Calculated properties

Q: What does DFT-PBE give for Te substituting for Se (next to 3 Pt) in Sn2PtS4Se2 (P3m1) (1 in 8) (remark: doubtful: it includes the strain energy of another functional's geometry)?
A: The ΔE_sub is 0.26 eV.

Task: estimate the RPBE result for the (110) surface of ScVAl2 (No. 47) (thickness t = 4.6 Å).
Answer: electronic density of states near the Fermi level (within about 0.2 eV) 0.891 states/eV per atom

Q: What does DFT-PBE give for the point defect Ga_Al[0] (site 1 of 3) in GaAlN2 (No. 156) (48-site supercell)?
A: The mean radial displacement of the defect's first coordination shell (positive outward) is 0.051 Å and the maximum atomic displacement in the host lattice is 0.063 Å.

Task: estimate the rVV10 result for a 2D form of HfTaS2Te2 (No. 10) (1 monolayer).
Answer: electronic density of states near the Fermi level (within about 0.2 eV) 0.541 states/eV per atom

Task: estimate the DFT-PBEsol result for ScInAl2O6 (No. 164).
Answer: direction-averaged hole mass mh (harmonic mean) 1.574 mₑ, Hill shear modulus 97.18 GPa, VRH Young's modulus 251.2 GPa, c11 311.6 GPa and c12 150.4 GPa

Task: estimate the HSEsol result for the point defect C_N (next to 2 Ge and 1 Si) in Ge3Si3N8 (No. 174) (1 in every 16 substituted).
Answer: calculated widest gap in the density of states around EF 2.067 eV, calculated energy of the lowest unoccupied state relative to the highest occupied state 1.933 eV, total spin moment ms of the cell 1 μB and maximum site-projected spin moment 0.400 μB

Task: estimate the rev-vdW-DF2 result for In2AlP2As (No. 156).
Answer: calculated band gap 0.71 eV

Q: What does DFT-PBEsol give for the (001) surface of LaNiBN (No. 129) (thickness t = 7.5 Å)?
A: The electronic density of states near the Fermi level (within about 0.2 eV) is 0.537 states/eV per atom.

Task: estimate the DFT-r2SCAN result for BaCaNb2O6 (No. 123).
Answer: cell length a 4.047 Å, c-axis length 8.099 Å, mass density 5.749 g/cm3, average nearest-neighbor distance 2.176 Å and mean Ca–neighbor distance (12 nearest neighbors) 2.820 Å

Task: estimate the DFT-PBEsol result for CuAg5GaSn (Amm2).
Answer: volume 16.6 Å³ per atom

Task: estimate the DFT-PBE result for the (100) surface of SnSiO4 (No. 82) (thickness t = 8.0 Å).
Answer: electron affinity (EA) 5.36 eV

Q: What does DFT-PBEsol give for RbNaTiO3 (No. 15)?
A: The mean Na–neighbor distance (5 nearest neighbors) is 2.331 Å.

Task: estimate the PET-OMat-S (machine-learned potential) result for the point defect Al_Au[0] in AuCuAl4 (No. 97) (24-atom simulation cell, with respect to the elemental phases).
Answer: formation energy 0.94 eV

Task: estimate the MACE-MPA-0 (machine-learned potential) result for the (100) surface of FeB-type hafnium monosilicide (thickness t = 13.8 Å).
Answer: surface formation energy 2.28 J/m^2

Task: estimate the AM05 result for body-centered tetragonal tin (No. 139).
Answer: calculated band gap 0.00 eV
Measurements on Sn (α) find a band gap of 0.0 eV (0 K, direct).

Q: What does HSE03 give for the (11-20) surface of TiSiC2 (P3m1) (6.5 Å film)?
A: The calculated band gap is 1.37 eV.